Computed values

Q: What does r2SCAN+rVV10 give for the ligand transfer F* + SOCl2 → Cl* + SOFCl, which hands Cl to a top Zn atom (originally bonded to 4 F and 1 O) on fluorinated w-ZnO(10-10) (11.9 F/nm²) (1.34 nm² slab cell) (remark: the product has a lower form; the surface is metastable, as it has a lower form)?
A: The new chlorine–zinc bond length in the product is 2.61 Å.